{"compound": "Ti", "space_group": "P6/mmm", "system": "(11-20) surface, 4.5 Å film", "method": "GGA-PBEsol", "DOS near EF (about ±0.2 eV) [states/eV per atom]": 2.243}
{"compound": "Rh2SiGe", "space_group": "#26", "system": "(010) facet, 19.3 Å film", "method": "DFT-LDA", "DOS near EF (about ±0.2 eV) [states/eV per atom]": 0.351}
{"compound": "Ni3Te2 (nickel telluride)", "space_group": "#11", "system": "(001) facet, 15.2 Å film", "method": "WC", "DOS near EF (about ±0.2 eV) [states/eV per atom]": 0.889}
{"compound": "AgSe (silver selenide)", "space_group": "#216", "system": "(110) facet, 10.3 Å film", "method": "GGA-PBEsol", "DOS near EF (about ±0.2 eV) [states/eV per atom]": 0.871}
{"compound": "HfIrSi2 (hafnium iridium silicide)", "space_group": "#31", "system": "(110) facet, 9.9 Å film", "method": "GGA-PBEsol", "DOS near EF (about ±0.2 eV) [states/eV per atom]": 0.439}
{"compound": "Ti-Mo compound TiMo", "space_group": "#67", "method": "GGA-PBE", "DOS near EF (about ±0.2 eV) [states/eV per atom]": 1.361}
{"compound": "Ir-Cu-Al compound IrCuAl2", "space_group": "#67", "system": "(110) facet, 10.8 Å film", "method": "r²SCAN", "DOS near EF (about ±0.2 eV) [states/eV per atom]": 0.289}
{"compound": "Ag", "system": "(001) facet, 8.1 Å film", "method": "GGA-PBEsol", "DOS near EF (about ±0.2 eV) [states/eV per atom]": 0.266}
{"compound": "Au-Ag-Sn compound Au2AgSn", "space_group": "#187", "system": "(11-20) facet, 6.3 Å film", "method": "GGA-PBEsol", "DOS near EF (about ±0.2 eV) [states/eV per atom]": 0.384}
{"compound": "MnP-type PtGe", "space_group": "Pnma", "system": "(010) surface, 7.4 Å film", "method": "GGA-PBEsol", "DOS near EF (about ±0.2 eV) [states/eV per atom]": 0.405}
{"compound": "Ni-In compound Ni2In3", "space_group": "#164", "system": "(0001) facet, 21.1 Å film", "method": "GGA-PBE", "DOS near EF (about ±0.2 eV) [states/eV per atom]": 0.321}
{"compound": "TiN (titanium nitride)", "system": "(11-20) slab, about 7 Å thick, with Cr for the outermost Ti", "method": "GGA-PBEsol", "DOS near EF (about ±0.2 eV) [states/eV per atom]": 0.483, "spin polarization near the Fermi level [%]": 11.16}
{"compound": "V-Au compound VAu4", "space_group": "#87", "system": "(110) facet, 9.0 Å film", "method": "GGA-PBEsol", "DOS near EF (about ±0.2 eV) [states/eV per atom]": 0.905, "spin polarization near the Fermi level [%]": 56.73, "maximum local spin moment [μ_B]": 1.917}
{"compound": "W-Mo compound W3Mo2", "space_group": "#12", "method": "DFT-LDA", "DOS near EF (about ±0.2 eV) [states/eV per atom]": 0.534}
{"compound": "In", "space_group": "#229", "system": "(110) facet, 10.5 Å film", "method": "DFT-LDA", "remark": "doubtful", "DOS near EF (about ±0.2 eV) [states/eV per atom]": 0.508}
{"compound": "LiC6 (lithium carbide)", "space_group": "#191", "system": "(10-10) facet, 3.7 Å film", "method": "r²SCAN", "DOS near EF (about ±0.2 eV) [states/eV per atom]": 0.169}
{"compound": "Ti3Co2NiSi3", "space_group": "Amm2", "method": "r²SCAN", "DOS near EF (about ±0.2 eV) [states/eV per atom]": 0.669}
{"compound": "ScAuGe (scandium gold germanide)", "space_group": "#186", "system": "(10-10) facet, 7.5 Å film", "method": "GGA-PBEsol", "DOS near EF (about ±0.2 eV) [states/eV per atom]": 0.637}
{"compound": "TaSiAs", "space_group": "#129", "system": "(100) facet, 5.2 Å film", "method": "GGA-PBEsol", "DOS near EF (about ±0.2 eV) [states/eV per atom]": 0.814}
{"compound": "TiVGe2", "space_group": "Imm2", "method": "GGA-PBE", "DOS near EF (about ±0.2 eV) [states/eV per atom]": 0.679, "Fermi velocity averaged over the Fermi surface [10⁵ m/s]": 3.590}
{"compound": "TaNbAsP", "space_group": "#44", "system": "(100) facet, 10.1 Å film", "method": "GGA-PBEsol", "DOS near EF (about ±0.2 eV) [states/eV per atom]": 0.500}
{"compound": "HfZrTiN3 (hafnium zirconium titanium nitride)", "space_group": "#44", "system": "(010) facet, 8.9 Å film", "method": "GGA-PBEsol", "DOS near EF (about ±0.2 eV) [states/eV per atom]": 0.455}
{"compound": "Hf-Cd compound HfCd", "space_group": "#129", "system": "(110) facet, 4.3 Å film", "method": "r2SCAN+D3(BJ)", "DOS near EF (about ±0.2 eV) [states/eV per atom]": 0.959}
{"compound": "TiGeSi", "space_group": "#15", "system": "(001) facet, 8.6 Å film", "method": "GGA-PBEsol", "DOS near EF (about ±0.2 eV) [states/eV per atom]": 0.809}